{"formula": "Ba2CaSnTe4", "sg": "P2/m", "case": "holes", "xc": "r2SCAN + spin-orbit coupling", "thermopower S with 1e+18 carriers/cm³ at 900 K [μV/K]": 736, "thermopower S with 1e+19 carriers/cm³ at 900 K [μV/K]": 538, "thermopower S with 1e+20 carriers/cm³ at 900 K [μV/K]": 340, "thermopower S with 1e+21 carriers/cm³ at 900 K [μV/K]": 146}
{"formula": "Zn2SiSe4", "sg": "I-42m", "case": "holes", "xc": "r2SCAN + spin-orbit coupling", "thermopower S with 1e+18 carriers/cm³ at 900 K [μV/K]": 808, "thermopower S with 1e+19 carriers/cm³ at 900 K [μV/K]": 610, "thermopower S with 1e+20 carriers/cm³ at 900 K [μV/K]": 412, "thermopower S with 1e+21 carriers/cm³ at 900 K [μV/K]": 215}
{"formula": "Sr5CaO6", "sg": "C2/m, monoclinic", "case": "n-type carriers", "xc": "HSE06 + spin-orbit coupling", "thermopower S with 1e+18 carriers/cm³ at 900 K [μV/K]": -658, "thermopower S with 1e+19 carriers/cm³ at 900 K [μV/K]": -460, "thermopower S with 1e+20 carriers/cm³ at 900 K [μV/K]": -265, "thermopower S with 1e+21 carriers/cm³ at 900 K [μV/K]": -94}
{"formula": "Sm2O2(CN2)", "sg": "P-3m1, trigonal", "case": "n-type carriers", "xc": "HSE06", "thermopower S with 1e+18 carriers/cm³ at 900 K [μV/K]": -683, "thermopower S with 1e+19 carriers/cm³ at 900 K [μV/K]": -486, "thermopower S with 1e+20 carriers/cm³ at 900 K [μV/K]": -297, "thermopower S with 1e+21 carriers/cm³ at 900 K [μV/K]": -142}
{"formula": "Ag2In2SiS6", "sg": "Cc, monoclinic", "case": "p-type conduction", "xc": "HSE06 + spin-orbit coupling", "thermopower S with 1e+18 carriers/cm³ at 900 K [μV/K]": 743, "thermopower S with 1e+19 carriers/cm³ at 900 K [μV/K]": 545, "thermopower S with 1e+20 carriers/cm³ at 900 K [μV/K]": 350, "thermopower S with 1e+21 carriers/cm³ at 900 K [μV/K]": 172}
{"formula": "RbZn2(BO3)Cl2", "sg": "R32, rhombohedral", "case": "p-type conduction", "xc": "r2SCAN + spin-orbit coupling", "thermopower S with 1e+18 carriers/cm³ at 900 K [μV/K]": 759, "thermopower S with 1e+19 carriers/cm³ at 900 K [μV/K]": 561, "thermopower S with 1e+20 carriers/cm³ at 900 K [μV/K]": 362, "thermopower S with 1e+21 carriers/cm³ at 900 K [μV/K]": 162}
{"formula": "Ag3PTe4", "sg": "Pmn21, orthorhombic", "case": "n-type carriers", "xc": "r2SCAN + spin-orbit coupling", "remark": "The undoped crystal's own electrons and holes change the coefficient by 10 μV/K or more up to 10¹⁸ per cm³ at 300 K, up to 10¹⁹ at 600 K and up to 10²⁰ at 900 K, and the second set's often at heavier doping and lower temperature too. Those values, of which some even have their sign reversed, hang on the gap, and on giving electrons and holes the same relaxation time. r2SCAN usually makes a gap too narrow. HSE06 gives these bands a gap of 0.52 eV", "thermopower S with 1e+18 carriers/cm³ at 900 K [μV/K]": 1, "thermopower S with 1e+19 carriers/cm³ at 900 K [μV/K]": -36, "thermopower S with 1e+20 carriers/cm³ at 900 K [μV/K]": -196, "thermopower S with 1e+21 carriers/cm³ at 900 K [μV/K]": -99}
{"formula": "Ba2ZnB6O12", "sg": "P-1, triclinic", "case": "p-type conduction", "xc": "r2SCAN + spin-orbit coupling", "thermopower S with 1e+18 carriers/cm³ at 900 K [μV/K]": 719, "thermopower S with 1e+19 carriers/cm³ at 900 K [μV/K]": 521, "thermopower S with 1e+20 carriers/cm³ at 900 K [μV/K]": 322, "thermopower S with 1e+21 carriers/cm³ at 900 K [μV/K]": 116}
{"formula": "Ba2PN3", "sg": "P-1, triclinic", "case": "p-type conduction", "xc": "HSE06 + spin-orbit coupling", "thermopower S with 1e+18 carriers/cm³ at 900 K [μV/K]": 776, "thermopower S with 1e+19 carriers/cm³ at 900 K [μV/K]": 578, "thermopower S with 1e+20 carriers/cm³ at 900 K [μV/K]": 380, "thermopower S with 1e+21 carriers/cm³ at 900 K [μV/K]": 184}
{"formula": "beta-RuP4", "sg": "P-1, triclinic", "case": "p-type conduction", "xc": "HSE06 + spin-orbit coupling", "thermopower S with 1e+18 carriers/cm³ at 900 K [μV/K]": 738, "thermopower S with 1e+19 carriers/cm³ at 900 K [μV/K]": 540, "thermopower S with 1e+20 carriers/cm³ at 900 K [μV/K]": 343, "thermopower S with 1e+21 carriers/cm³ at 900 K [μV/K]": 153}
{"formula": "Ta3O6N", "sg": "Cm, monoclinic", "case": "p-type conduction", "xc": "HSE06 + spin-orbit coupling", "thermopower S with 1e+18 carriers/cm³ at 900 K [μV/K]": 741, "thermopower S with 1e+19 carriers/cm³ at 900 K [μV/K]": 542, "thermopower S with 1e+20 carriers/cm³ at 900 K [μV/K]": 344, "thermopower S with 1e+21 carriers/cm³ at 900 K [μV/K]": 145}
{"formula": "CaZr4O9", "sg": "C2/m", "case": "holes", "xc": "HSE06 + spin-orbit coupling", "thermopower S with 1e+18 carriers/cm³ at 900 K [μV/K]": 805, "thermopower S with 1e+19 carriers/cm³ at 900 K [μV/K]": 607, "thermopower S with 1e+20 carriers/cm³ at 900 K [μV/K]": 410, "thermopower S with 1e+21 carriers/cm³ at 900 K [μV/K]": 228}
{"formula": "SrGaGeH", "sg": "P3m1", "case": "holes", "xc": "HSE06 + spin-orbit coupling", "thermopower S with 1e+18 carriers/cm³ at 900 K [μV/K]": 526, "thermopower S with 1e+19 carriers/cm³ at 900 K [μV/K]": 388, "thermopower S with 1e+20 carriers/cm³ at 900 K [μV/K]": 213, "thermopower S with 1e+21 carriers/cm³ at 900 K [μV/K]": 92}
{"formula": "Ba4Hf3S10", "sg": "I4/mmm, tetragonal", "case": "n-type carriers", "xc": "HSE06 + spin-orbit coupling", "thermopower S with 1e+18 carriers/cm³ at 900 K [μV/K]": -543, "thermopower S with 1e+19 carriers/cm³ at 900 K [μV/K]": -345, "thermopower S with 1e+20 carriers/cm³ at 900 K [μV/K]": -157}
{"formula": "ScOF", "sg": "P21/c", "case": "electrons", "xc": "r2SCAN + spin-orbit coupling", "remark": "The electrons are so heavy that they may hop rather than move in bands, which the calculation assumes", "thermopower S with 1e+18 carriers/cm³ at 900 K [μV/K]": -883, "thermopower S with 1e+19 carriers/cm³ at 900 K [μV/K]": -685, "thermopower S with 1e+20 carriers/cm³ at 900 K [μV/K]": -486, "thermopower S with 1e+21 carriers/cm³ at 900 K [μV/K]": -288}
{"formula": "MgB2C2", "sg": "Pnnm, orthorhombic", "case": "n-type carriers", "xc": "HSE06 + spin-orbit coupling", "thermopower S with 1e+18 carriers/cm³ at 900 K [μV/K]": -749, "thermopower S with 1e+19 carriers/cm³ at 900 K [μV/K]": -551, "thermopower S with 1e+20 carriers/cm³ at 900 K [μV/K]": -356, "thermopower S with 1e+21 carriers/cm³ at 900 K [μV/K]": -182}